α-cristobalite SiO2(101) slab bearing 4.9 single silanols (≡Si-OH) per square nanometer of surface, band of the symmetric C-H stretch of CH3 bonded to C (2 modes per cell) at the reacting site after the step O-H* + Hf(MeCp)2Me(OMe) → O-Hf(MeCp)2Me* + MeOH, 1.6 nm² per periodic cell; r2SCAN+rVV10 (remark: such values missed their lab check in r2SCAN+rVV10; the product may have lower forms); harmonic wavenumber of the band's lowest mode: 3011 cm-1; harmonic wavenumber of the band's highest mode: 3016 cm-1